Ti4IrZn (space group C2/m) by DFT (r2SCAN) -> Im ε_inter at ħω = 0.5 eV 44, Im ε_inter at ħω = 0.75 eV 42, Im ε_inter at ħω = 1 eV 42, Im ε_inter at ħω = 1.25 eV 37, Im ε_inter at ħω = 1.5 eV 34, Im ε_inter at ħω = 2 eV 30
UNp2HfN4 (space group P2/m) by DFT (r2SCAN) -> DOS at E_F with SOC 0.54 per eV per atom
HfIrAl (space group Cmcm) by DFT (r2SCAN) -> single-crystal elastic constant C11 317 GPa, single-crystal elastic constant C12 169 GPa, single-crystal elastic constant C13 116 GPa, single-crystal elastic constant C22 226 GPa, single-crystal elastic constant C23 134 GPa, single-crystal elastic constant C33 329 GPa
Ca2Pb (space group Pnma) by DFT (r2SCAN) -> energy offset between the first and second valence bands 0.63 eV